Simulation summary

Q: What does r²SCAN give for Ir substitution for Al at the coincidence-lattice interface between IrAl(110) and O-terminated α-quartz SiO$_2$(0001) (Γ = 1/1.27 nm⁻² (antisite atoms), 10:6 surface-cell registry, azimuthal rotation 0°, SiO$_2$ strained 1.4% and -0.6%) (remark: not checked against measurements; an idealized interface, with no sites tried inside the SiO2; the partner has distorted; the host has moments that may be an artifact; the conductor would break within itself first; the fracture surfaces are metastable; the bare oxygen-rich face may have a lower form)?
A: The surface segregation energy of an antisite defect in bulk IrAl to the IrAl fracture surface, negative if bound is -1.83 eV.